Task: estimate the HSE06 result for In_Al defect near the interface between amorphous Al2O3 and the amorphous InGaZnO4 beneath it (interface 1, depth 1.4 Å into a-Al2O3, 4 oxygen neighbors) (remark: one site in one model; shallow levels aren't counted).
Answer: thermodynamically stable charge state for all Fermi levels in the gap of amorphous InGaZnO4 0.00 e